Simulation summary

At the DFT-PBEsol level, S substituting for F in LiF [Fm-3m] (1 in 16) shows an energy of substitution of 7.47 eV.
According to DFT-PBE, the Hf<sub>Zr</sub> defect in TaZrB<sub>4</sub> [#191] (1 out of 4) (remark: doubtful: it includes the strain energy of another functional's geometry) has an energy of substitution of 0.13 eV.
According to DFT-PBE, the Sb<sub>Se</sub> defect in Se [#152] (biaxial ε<sub>∥</sub> = -0.8% on (0001), doping level 1/27) (remark: doubtful) has an energy of substitution of 0.01 eV.
According to PET-OMat-S (machine-learned potential), the Ge<sub>Si</sub> defect (10-fold site) in NiCoSi<sub>4</sub> [#166] (1 out of 16) has an energy of substitution of 0.63 eV.
According to PET-OMat-S (machine-learned potential), the P<sub>S</sub> defect (next to 3 Re) in Re<sub>3</sub>MoS<sub>4</sub>Te<sub>4</sub> [#160] (1 out of 8) has an energy of substitution of 0.76 eV.
At the DFT (r2SCAN) level, the Pb<sub>In</sub> defect (site 3 of 3) in Ga<sub>3</sub>In<sub>3</sub>PAs<sub>5</sub> [#146] (1 out of 12) (remark: doubtful: it includes the strain energy of another functional's geometry) shows an energy of substitution of 1.47 eV.
At the MACE-MPA-0 (machine-learned potential) level, the Sb<sub>Te</sub> defect in Ti<sub>3</sub>Se<sub>4</sub>Te<sub>2</sub> [#164] (1 out of 8) (remark: doubtful: it includes the strain energy of another functional's geometry) shows an energy of substitution of 0.95 eV.
According to vdW-DF-cx, the Co<sub>Fe</sub> defect in alpha-FeBiO<sub>3</sub> (1 out of 6) (remark: doubtful: it includes the strain energy of another functional's geometry) has an energy of substitution of 1.24 eV.